Computed values

Ni₂NbBO₆ (Pnma) / r2SCAN+U (remark: without LO-TO splitting) / highest zone-center phonon frequency: 1024 cm⁻¹
Pb₃ZrTi₂O₉ (Pmm2) / r2SCAN / powder d: 14.0 pm/V / largest d with pump and harmonic polarised alike: 17.2 pm/V / Miller ratio: 0.124 pm/V
olivine Mn₂GeO₄ / r2SCAN+U / rms displacement along one axis at 298 K (Mn): 0.086 Å / rms displacement along one axis at 298 K (Ge): 0.071 Å / rms displacement along one axis at 298 K (O): 0.087 Å
Y₂GeO₄(CO₃) (P1̄), at 300 K / r2SCAN / lattice thermal conductivity (a): 3.9 W/(m K) / lattice thermal conductivity (b): 3.3 W/(m K) / lattice thermal conductivity (c): 3.3 W/(m K)
CaMg₅P₄ (P3̄m1) / r2SCAN / mean on site force constant (Ca): 74 N/m / mean on site force constant (Mg): 93 N/m / mean on site force constant (P): 122 N/m
epsilon-Zn(OH)₂, at 300 K / r2SCAN / lattice thermal conductivity (a): 5.9 W/(m K) / lattice thermal conductivity (b): 6.0 W/(m K) / lattice thermal conductivity (c): 6.1 W/(m K)
Ag₂S (Cmcm), n-type carriers / r2SCAN with spin–orbit coupling / highest power factor over relaxation time (with a coefficient of at least 100 microvolt per K, 300 K): 3.9 ×10¹⁰ W/(m K² s) / highest power factor over relaxation time (with a coefficient of at least 100 microvolt per K, 600 K): 17 ×10¹⁰ W/(m K² s)
BaDy₂CuO₅ (Pnma), at 600 K / r2SCAN / lattice thermal conductivity (a): 2.3 W/(m K) / lattice thermal conductivity (b): 2.6 W/(m K) / lattice thermal conductivity (c): 2.0 W/(m K)
C15 TiCr₂, at 300 K / r2SCAN (remark: metallic, and in good metals electrons carry most of the heat; the lattice part leaves out scattering by electrons, so may be too high) / electronic thermal conductivity by Wiedemann Franz at 300 K: 52 W/(m K) / lattice thermal conductivity: 110 W/(m K) / isotopically pure lattice thermal conductivity: 140 W/(m K) / lattice thermal conductivity in 100 nm grains: 51 W/(m K) / lattice thermal diffusivity: 38 mm²/s / isochoric heat capacity: 2.78 MJ/(m³ K) / heat capacity weighted anharmonic linewidth percent of frequency: 0.087
Zr₂Al₄C₅ (R3̄m) / r2SCAN with spin–orbit coupling (remark: The undoped crystal's own electrons and holes change the coefficient by 10 μV/K or more up to 10²¹ per cm³ at 300 K, up to 10²¹ at 600 K and up to 10²¹ at 900 K, and the second set's often at heavier doping and lower temperature too. Those values, of which some even have their sign reversed, hang on the overlap, and on giving electrons and holes the same relaxation time. r2SCAN can close a real gap. HSE06 gives these bands no gap) / undoped carriers of each sign (300 K): 1.3e+21 per cm³ / undoped carriers of each sign (600 K): 1.3e+21 per cm³ / undoped carriers of each sign (900 K): 1.4e+21 per cm³
PNF2 (Cmc21) / r2SCAN+rVV10 / spontaneous polarisation: 2.6 μC/cm² / switching barrier upper bound: 19.0 meV/atom / polar well depth upper bound: 16.3 meV/atom / non-polar reference's energy above the crystal: 16.3 meV/atom
K₃Mo₂O₇Br (P6₃/mmc) / r2SCAN / mean on site force constant (K): 28 N/m / mean on site force constant (Mo): 970 N/m / mean on site force constant (O): 265 N/m / mean on site force constant (Br): 29 N/m